First-principles data

crystal	case	method	remark	result
a-InGaZnO₄ at a low density of 5.53 g/cm³	O atom (bonded to 1 In and 2 Ga; to 2 In and 1 Ga without the defect; 2.68 Å from the defect) at interstitial H (charge -1; as H on metal; nearest metals Ga at 1.6 Å, Zn at 1.7 Å, Ga at 3.1 Å, Ga at 3.1 Å and Ga at 3.1 Å)	LAK on r2SCAN geometries	such values missed their lab check; a learned potential made the glass; usually not the lowest form at this charge	quadrupole coupling C_Q of ¹⁷O 3.92 MHz
amorphous In-Ga-Zn oxide (In:Ga:Zn = 2:2:1)	O atom (bonded to 2 Ga and 1 Zn; 3.81 Å from the defect) at interstitial H (charge +1; as a hydroxyl; nearest metals Ga at 2.4 Å, In at 2.5 Å, Zn at 2.8 Å, Ga at 2.9 Å and In at 3.4 Å)	r2SCAN meta-GGA	such values missed their lab check; a learned potential made the glass	quadrupole coupling C_Q of ¹⁷O 5.04 MHz; field-gradient asymmetry η 0.56
a-In–Ga–Zn–O with cation ratio In:Ga:Zn = 2:1:1	O atom (bonded to 3 In; 3.23 Å from the defect) at an O vacancy (charge 0; the missing O was bonded to 4 In; nearest metals In at 1.7 Å, In at 1.9 Å, In at 2.4 Å, In at 2.7 Å and In at 3.6 Å)	r2SCAN meta-GGA	such values missed their lab check; a learned potential made the glass	quadrupole coupling C_Q of ¹⁷O 4.31 MHz; field-gradient asymmetry η 0.21
amorphous In-Ga-Zn oxide (In:Ga:Zn = 3:1:2)	O atom (bonded to 1 In and 2 Ga; 2.91 Å from the defect) at an O vacancy (charge 0; the missing O was bonded to 2 In and 1 Ga; nearest metals Ga at 1.5 Å, In at 1.8 Å, In at 2.5 Å, Ga at 3.4 Å and Zn at 3.5 Å)	r2SCAN meta-GGA	such values missed their lab check; a learned potential made the glass	quadrupole coupling C_Q of ¹⁷O 4.89 MHz; field-gradient asymmetry η 0.21
a-In–Ga–Zn–O with cation ratio In:Ga:Zn = 4:2:3	O atom (bonded to 3 In at 2.10 to 2.13 Å), pristine structure from quench run 1	r2SCAN with semicore states	such values missed their lab check; a learned potential made the glass	quadrupole coupling C_Q of ¹⁷O 4.34 MHz
a-In–Ga–Zn–O with cation ratio In:Ga:Zn = 1:3:6	O atom (bonded to 1 In, 1 Ga and 1 Zn; 3.13 Å from the defect) at an O vacancy holding one H (charge -1; as H on metal; the missing O was bonded to 1 In, 1 Ga and 1 Zn; nearest metals Ga at 2.1 Å, Zn at 2.3 Å, Zn at 3.1 Å, In at 3.4 Å and Zn at 3.5 Å)	LAK on r2SCAN geometries	such values missed their lab check; a learned potential made the glass; it may ionize in a larger cell; metals trap two of the electrons, and in HSE06 such forms are almost never as stable as charge +1	quadrupole coupling C_Q of ¹⁷O 3.65 MHz
a-In–Ga–Zn–O with cation ratio In:Ga:Zn = 1:1:2	O atom (bonded to 2 In and 1 Ga at 1.84 to 2.09 Å), pristine structure from quench run 1	r2SCAN with semicore states	such values missed their lab check; a learned potential made the glass	quadrupole coupling C_Q of ¹⁷O 4.93 MHz
amorphous In-Zn oxide (In:Zn = 1:2)	O atom (bonded to 2 In and 2 Zn; 3.39 Å from the defect) at an O vacancy holding one H (charge +1; as H on metal; the missing O was bonded to 2 In and 2 Zn; nearest metals Zn at 2.0 Å, Zn at 2.1 Å, In at 2.1 Å, In at 2.4 Å and Zn at 3.4 Å)	r2SCAN meta-GGA	such values missed their lab check; a learned potential made the glass	quadrupole coupling C_Q of ¹⁷O -3.56 MHz; field-gradient asymmetry η 0.55
a-In–Ga–Zn–O with cation ratio In:Ga:Zn = 2:3:1	O atom (bonded to 1 In and 2 Ga; 2.64 Å from the defect) at an O vacancy holding one H (charge -1; as H on metal; the missing O was bonded to 2 In and 1 Ga; nearest metals Ga at 1.8 Å, In at 2.2 Å, In at 2.2 Å, Ga at 3.4 Å and In at 3.5 Å)	LAK on r2SCAN geometries	such values missed their lab check; a learned potential made the glass; it may ionize in a larger cell; metals trap two of the electrons, and in HSE06 such forms are almost never as stable as charge +1; includes a lasting rearrangement of the glass	quadrupole coupling C_Q of ¹⁷O 4.81 MHz
a-In–Ga–Zn–O with cation ratio In:Ga:Zn = 1:1:4	O atom (bonded to 4 Zn at 1.96 to 2.07 Å), pristine structure from quench run 4	HSE06 on r2SCAN geometries	such values missed their lab check; a learned potential made the glass	quadrupole coupling C_Q of ¹⁷O 1.66 MHz
a-In–Ga–Zn–O with cation ratio In:Ga:Zn = 2:1:2	O atom (bonded to 2 In, 1 Ga and 1 Zn; 3.23 Å from the defect) at an O vacancy holding one H (charge -1; as H on metal; the missing O was bonded to 1 In, 1 Ga and 2 Zn; nearest metals Ga at 1.5 Å, In at 1.9 Å, Zn at 2.2 Å, In at 3.0 Å and In at 3.6 Å)	HSE06 on r2SCAN geometries	such values missed their lab check; a learned potential made the glass; metals trap two of the electrons, and in HSE06 such forms are almost never as stable as charge +1	quadrupole coupling C_Q of ¹⁷O 3.36 MHz
a-In–Ga–Zn–O with cation ratio In:Ga:Zn = 5:1:3	O atom (bonded to 3 In and 1 Zn; 2.70 Å from the defect) at an O vacancy holding one H (charge +1; as H on metal; the missing O was bonded to 2 In and 2 Zn; nearest metals Zn at 1.7 Å, In at 2.5 Å, In at 2.7 Å, Zn at 2.8 Å and Ga at 3.1 Å)	r2SCAN meta-GGA	such values missed their lab check; a learned potential made the glass; includes a lasting rearrangement of the glass	quadrupole coupling C_Q of ¹⁷O 1.78 MHz; field-gradient asymmetry η 0.71